DFT results

At the rev-vdW-DF2 level, Ti₂Sn (I4/mmm, #139) (remark: without LO-TO splitting) shows a top optical phonon of 253 cm-1.

At the rVV10 level, Ti2SnS5Se (P3m1) (on the lattice of Hf2SnS5Se) (remark: without LO-TO splitting) shows a top optical phonon of 328 cm-1.